{"formula": "Ta6Ru6AsTe23", "sg": "Cm", "xc": "DFT (r2SCAN)", "shear modulus G [GPa]": 15, "tensile modulus [GPa]": 38}
{"formula": "Sr2Ni2SiP", "sg": "Cmc21", "xc": "DFT (r2SCAN)", "shear modulus G [GPa]": 36, "tensile modulus [GPa]": 93}
{"formula": "monoclinic PdCrO4", "sg": "C2/c", "xc": "r²SCAN+U", "shear modulus G [GPa]": 16, "tensile modulus [GPa]": 41}
{"formula": "cubic Ti9W9Re8Tc6", "sg": "Fm-3m", "xc": "DFT (PBEsol)", "shear modulus G [GPa]": 134, "tensile modulus [GPa]": 345}
{"formula": "tetragonal Pt7Ge", "sg": "I4mm", "xc": "DFT (r2SCAN)", "shear modulus G [GPa]": 58, "tensile modulus [GPa]": 160}
{"formula": "tetragonal Ba3CaLa2Fe6O16", "sg": "P4mm", "xc": "r²SCAN+U", "shear modulus G [GPa]": 72, "tensile modulus [GPa]": 184}
{"formula": "orthorhombic AlZr3Ge2Se3", "sg": "Pmmn", "xc": "DFT (r2SCAN)", "shear modulus G [GPa]": 76, "tensile modulus [GPa]": 186}
{"formula": "triclinic Sc16Pt7Ge8", "sg": "P1", "xc": "DFT (r2SCAN)", "shear modulus G [GPa]": 41, "tensile modulus [GPa]": 108}
{"formula": "triclinic MnFeTi2O6", "sg": "P1", "xc": "r²SCAN+U", "shear modulus G [GPa]": 69, "tensile modulus [GPa]": 183}
{"formula": "CuAlCOCl4", "sg": "P-1", "xc": "r²SCAN+rVV10", "shear modulus G [GPa]": 5, "tensile modulus [GPa]": 12}
{"formula": "LuY2CuO6", "sg": "Cmme", "xc": "DFT (r2SCAN)", "shear modulus G [GPa]": 56, "tensile modulus [GPa]": 149}
{"formula": "rhombohedral Tl8Ge5O14", "sg": "R-3c", "xc": "DFT (r2SCAN)", "shear modulus G [GPa]": 11, "tensile modulus [GPa]": 29}